At the MACE-MPA-0 (machine-learned potential) level, a neutral vacant aluminum site (Va_Al) (next to 1 As and 3 Sb) in ordered AlAs0.5Sb0.5 in #160 (vs. pure elements, 28 atoms/cell) shows a defect formation enthalpy ΔHf of 1.74 eV. At the r2SCAN meta-GGA level, a substitutional arsenic impurity at the tellurium site (As_Te) (next to 3 Sn) in ZrSn3Te8 in #166 (12.5% As substitution) shows a density of electronic states g(E) within roughly 0.4 eV on either side of the Fermi level of 0.521 states/eV per atom. According to DFT (PBE), the (010) surface of InGa2Sb3 in Imm2 (20.2 Å film) has an E_surf of 0.43 J m-2. According to DFT (PBE), SnGeSb2Te5 in #8 has a formation energy per atom of -0.11 eV atom⁻¹. According to PBE+D3(BJ), a neutral C vacancy (site 2 of 4) in SnSi3C4 in P3m1 (32-atom cell) (remark: doubtful: the moment doesn't fit the electron count, so bands are partly filled on this k-mesh) has a total spin magnetic moment of the cell of 0.920 Bohr magnetons and a largest local magnetic moment (spin contribution) of 0.578 Bohr magnetons. According to DFT (PBE), a (100) film of MnVO4 (about 10 Å thick ({110} on the underlying tetragonal axes), with Se for the outermost O) has a total magnetic moment per atom of 0.68 Bohr magnetons per atom. At the DFT (PBE) level, the (110) surface of W2CoNi in Pmmm (4.3 Å film) shows an average nearest-neighbour interatomic distance of 2.497 Å, a film thickness (nucleus to nucleus) of 2.723 Å and a shortest interatomic distance of 2.479 Å. At the DFT-LDA level, RuNiCu3(110) surface in #107 (7.1 Å slab) shows a WF of 4.96 eV.